Calculations on tetragonal Hf2Ge (I4/mcm, No. 140) (-1.2% (001) biaxial strain) with DFT (PBEsol) yield a strain perpendicular to the (001) plane of 0.678 %.
Calculations on tetragonal Mg3ZnO4 (I4/mmm, No. 139) (+3.6% (001) biaxial strain) with DFT (PBEsol) yield a strain perpendicular to the (001) plane of -2.536 %.
Calculations on rutile-type RuO2 (+3% (001) biaxial strain) with DFT (PBEsol) yield a strain perpendicular to the (001) plane of -2.460 %.
Calculations on CuAu-ordered GaAlN2 (+2.4% (001) biaxial strain) with DFT (PBEsol) yield a strain perpendicular to the (001) plane of -2.792 %.
With DFT (PBEsol), we obtain for IrO2 (P42/mnm) (-2.4% biaxial strain in the (001) plane) a strain perpendicular to the (001) plane of 1.522 %.
With DFT (PBEsol), we obtain for tetragonal Li2CaGeO4 (I-42m, No. 121) (+3% (001) biaxial strain) a strain perpendicular to the (001) plane of -3.669 %.
With DFT (PBEsol), we obtain for tetragonal Sc2InN3 (I4/mmm, No. 139) (+0.75% (001) biaxial strain) a strain perpendicular to the (001) plane of -0.537 %.
Calculations on D022-TiGa3 (I4/mmm) (-0.5% biaxial strain in the (001) plane) with DFT (PBEsol) yield a strain perpendicular to the (001) plane of 0.248 %.